Calculated properties

formula, space group, system, functional, remark, result
zinc-blende gallium(III) arsenide, "F-43m, #216", "tin–sulfur complex (Sn_Ga–S_As), most stable geometry for each charge state", r2SCAN meta-GGA, the pair may not be bound, (2+/0) defect level above the top of the valence band 0.64 eV; linear pressure coefficient of ε(+2/0) − E_VBM -2 meV/GPa; pressure coefficient of EC − ε(+2/0) 113 meV/GPa
an extra Mo atom in amorphous Sc2O3, -, mean over cells' lowest sites, PBEsol on r2SCAN geometries, not checked against measurements; a learned potential made the glass, (6+/5+) defect level above the top of the valence band 1.19 eV; (5+/4+) defect level above the top of the valence band 1.78 eV; (4+/3+) defect level above the top of the valence band 2.48 eV
monoclinic hafnium dioxide, -, "tantalum–nitrogen complex (Ta_Hf–N_O), 3-coordinate O site, mean O–Hf bond length 2.08 Å, spin-only moments 1 μB (charge +3) and 0 μB (charge +2), charge +3 in a higher-lying local minimum", r2SCAN meta-GGA, one charge is never the lowest (negative U); the pair isn't bound at some charges; this method missed its lab check, (3+/2+) defect level above the top of the valence band 0.60 eV; (3+/2+) defect level below the bottom of the conduction band 3.99 eV
corundum (Al2O3), -, "Bi on Al's site, net spin 1 μB at charge +1 and 0 μB at charge 0", HSE06 hybrid DFT, -, (+/0) defect level above the top of the valence band 2.78 eV; (+/0) defect level below the bottom of the conduction band 5.34 eV
gamma-indium(II) selenide, "R3m, #160", gold interstitial (Au_i), r2SCAN+rVV10 with HSE06 band edges, "a lower state may be missing; spin-orbit coupling matters here, and is left out; less sure for a partly filled d or f shell; a charge may not be stable", (+/0) defect level above the top of the valence band 0.83 eV; (+/0) defect level below the bottom of the conduction band 0.32 eV; (0/-) defect level above the top of the valence band 0.95 eV; (0/-) defect level below the bottom of the conduction band 0.20 eV
rock-salt magnesia, -, "mercury on the magnesium site (Hg_Mg), spin state with total moment 1 μB for defect charge -1 and 0 μB for defect charge -2", HSE06 hybrid DFT, -, (-/2-) defect level above the top of the valence band 5.86 eV; (-/2-) defect level below the bottom of the conduction band 0.68 eV
tetragonal ordered Ga0.5Al0.5Sb, "P-4m2, #115", "carbon on the antimony site (C_Sb), ordered alloy", DD-RSH-CAM + a hydrogenic model with r2SCAN's band mass, "spin-orbit coupling matters here, and is left out; this method missed its lab check", (0/-) defect level above the top of the valence band 0.02 eV; (0/-) defect level below the bottom of the conduction band 1.14 eV
substitutional CH on the Se site in freestanding single-layer 1T-HfSe2, -, -, r2SCAN+rVV10, depends on the cell's size; the carrier is lower when delocalised; such values missed their lab check, (+/0) defect level above the top of the valence band -0.49 eV; (+/0) defect level below the bottom of the conduction band 1.45 eV; position of the +1/0 defect transition level relative to E_vac -6.39 eV
Mo on W's site in free-standing monolayer WSSe (Janus 2H), -, -, HSE06 hybrid DFT, such values missed their lab check, (0/-) defect level above the top of the valence band 2.51 eV; (0/-) defect level below the bottom of the conduction band -0.27 eV; position of the 0/-1 defect transition level relative to E_vac -3.31 eV
hexagonal La2O3, P-3m1, "Hf on La's site next to N on O's site, in its lowest form at each charge", r2SCAN meta-GGA, its two charges lie on unlike sites or axes; not checked against measurements, (0/-) defect level above the top of the valence band 4.14 eV; linear pressure coefficient of ε(0/-1) − E_VBM 1 meV/GPa; pressure coefficient of EC − ε(0/-1) 1 meV/GPa
4H-SiC, P63mc, "B on C's site next to a vacancy of Si, on the hexagonal site of Si and the quasi-cubic site of C, net spin 1 μB at charge +2 and 0 μB at charge +1, in a metastable form at charge +1", HSE06 hybrid DFT, it has rearranged away from the named sites; a lower state was found; one charge is never the lowest (negative U); the same atoms are lower as another defect, (2+/+) defect level above the top of the valence band 1.32 eV; (2+/+) defect level below the bottom of the conduction band 1.82 eV
rhombohedral Bi3SbTe6, "R-3m, #166", "magnesium interstitial (Mg_i), ordered alloy", r2SCAN+rVV10 with HSE06 band edges + a hydrogenic model with r2SCAN's band mass, "a lower state may be missing; spin-orbit coupling matters here, and is left out; this method missed its lab check", (2+/+) defect level above the top of the valence band 0.69 eV; (2+/+) defect level below the bottom of the conduction band 0.00 eV; (+/0) defect level above the top of the valence band 0.70 eV; (+/0) defect level below the bottom of the conduction band 0.00 eV
diamond cubic Si, Fd-3m, "Au on Si's site next to interstitial Li, in its lowest form at each charge", HSE06 hybrid DFT, the spin is unsure, (0/-) defect level above the top of the valence band 0.74 eV; linear pressure coefficient of ε(0/-1) − E_VBM -2 meV/GPa; pressure coefficient of EC − ε(0/-1) -16 meV/GPa
an extra Ni atom in amorphous GeS2, -, mean over cells' lowest sites, DD-PBE0 on r2SCAN geometries, not checked against measurements; a learned potential made the glass; the guest binds to a flaw of the glass in some cells, (2+/+) defect level above the top of the valence band 0.47 eV; (+/0) defect level above the top of the valence band 0.82 eV; (0/-) defect level above the top of the valence band 1.78 eV
monoclinic zirconium oxide, "P21/c, #14", "gallium on the zirconium site (Ga_Zr), spin state with total moment 1 μB for defect charge 0 and 0 μB for defect charge -1", HSE06 hybrid DFT, the same atoms are lower as another defect, (0/-) defect level above the top of the valence band 0.82 eV; (0/-) defect level below the bottom of the conduction band 4.47 eV
orthorhombic PbZrO3 (lead zirconium oxide), "Pbam, #55", chromium on the zirconium site (Cr_Zr), r2SCAN with HSE06 band edges, less sure for a partly filled d or f shell; a charge may not be stable; the host's gap is unsure; this method missed its lab check, (-/4-) defect level above the top of the valence band 3.74 eV; (-/4-) defect level below the bottom of the conduction band 0.12 eV
1T-HfS2, P-3m1, Gd on Hf's site, HSE06 + a hydrogenic model with r2SCAN's band mass, not checked against measurements; 4f levels left out, (0/-) defect level above the top of the valence band 0.03 eV; (0/-) defect level below the bottom of the conduction band 1.83 eV
wurtzite beryllia, "P63mc, #186", "beryllium vacancy (V_Be), spin state with total moment 1 μB for defect charge -1 and 0 μB for defect charge -2", HISS, this method missed its lab check, (-/2-) defect level above the top of the valence band 2.93 eV; (-/2-) defect level below the bottom of the conduction band 7.91 eV
paratellurite (tellurium(IV) oxide), -, lithium on the tellurium site (Li_Te), r2SCAN with HSE06 band edges, the host's gap may be too narrow; the carriers probably lie mostly on the host's atoms, (-/3-) defect level above the top of the valence band 1.47 eV; (-/3-) defect level below the bottom of the conduction band 2.69 eV
WO3, P21/c, interstitial Mn, DD-RSH-CAM, a lower state may be missing; a less sure level; less sure for a partly filled d or f shell; this method missed its lab check, (3+/2+) defect level above the top of the valence band 1.40 eV; (3+/2+) defect level below the bottom of the conduction band 2.46 eV; (2+/+) defect level above the top of the valence band 3.58 eV; (2+/+) defect level below the bottom of the conduction band 0.28 eV
cubic Y2O3, Ia-3, "Hf on Y's site next to N on O's site, in its lowest form at each charge", r2SCAN meta-GGA, its two charges lie on unlike sites or axes; not checked against measurements, (0/-) defect level above the top of the valence band 4.65 eV; linear pressure coefficient of ε(0/-1) − E_VBM 22 meV/GPa; pressure coefficient of EC − ε(0/-1) 5 meV/GPa
rutile titania, -, "ruthenium on the titanium site (Ru_Ti), spin state with total moment 2 μB for defect charge 0 and 1 μB for defect charge -1", HSE06 hybrid DFT, depends on the cell's size, (0/-) defect level above the top of the valence band 2.16 eV; (0/-) defect level below the bottom of the conduction band 1.26 eV
wurtzite gallium(III) nitride, -, "manganese–beryllium complex (Mn_Ga–Be_Ga), most stable geometry for each charge state", r2SCAN meta-GGA, not checked against measurements, (+/0) defect level above the top of the valence band 0.89 eV; linear pressure coefficient of ε(+1/0) − E_VBM -3 meV/GPa; pressure coefficient of EC − ε(+1/0) 39 meV/GPa
cubic ordered AlSb0.125As0.875, "F-43m, #216", "tungsten interstitial (W_i), ordered alloy", DD-RSH-CAM, "a lower state may be missing; spin-orbit coupling matters here, and is left out; less sure for a partly filled d or f shell; this method missed its lab check", (2+/+) defect level above the top of the valence band 0.42 eV; (2+/+) defect level below the bottom of the conduction band 1.36 eV; (+/0) defect level above the top of the valence band 1.08 eV; (+/0) defect level below the bottom of the conduction band 0.71 eV